r2SCAN+rVV10 predicts that orthorhombic Na2CdSe2 (space group Ibam) has a cell volume per atom of 25.5 A^3/atom.
DFT (r2SCAN) predicts that triclinic Ni6Pt5 (space group P1) has a cell volume per atom of 13.0 A^3/atom.